First-principles data

- In2BaSe4 (No. 97): r2SCAN magnetic moment per atom 0.00 μB per atom
- Sn5Pd4Fe2Ti2Zr3 (No. 137): r2SCAN (remark: the magnetic order is undecided) magnetic moment per atom 0.20 μB per atom
- CuPtFeCrW4 (No. 129): r2SCAN (remark: the magnetic order is undecided) magnetic moment per atom 0.00 μB per atom
- ZnAgBaO3 (No. 129): r2SCAN (remark: the magnetic order is undecided) magnetic moment per atom 0.18 μB per atom
- BeAlBO4 (Cmcm): r2SCAN magnetic moment per atom 0.00 μB per atom
- Ta5Ni4Se2 (I4/mmm): r²SCAN+rVV10 magnetic moment per atom 0.00 μB per atom
- Mn4Ti4H (No. 139): r2SCAN magnetic moment per atom 0.49 μB per atom
- Ru3Pt3Ga (P3m1): r2SCAN magnetic moment per atom 0.00 μB per atom